{"formula": "hexagonal Cr4InAlC2", "sg": "No. 187", "xc": "DFT-r2SCAN", "main component Vzz of the EFG tensor at In [×10²¹ V/m²]": -22.2, "asymmetry parameter of the electric field gradient at In": 0.00, "magnitude of the In quadrupole coupling constant [MHz]": 414, "highest NQR transition frequency for In [MHz]": 69.1, "main component Vzz of the EFG tensor at Al [×10²¹ V/m²]": -4.38, "asymmetry parameter of the electric field gradient at Al": 0.00}